Simulation summary

We ran RPBE on Ti diffusion along the Σ13 (510)[001] symmetric tilt grain boundary in bcc Mo (remark: the same calculation in r2SCAN missed its lab check) and found that its ΔE for moving the solute from its most stable bulk Mo site to the segregation site (negative = downhill) is -0.12 eV.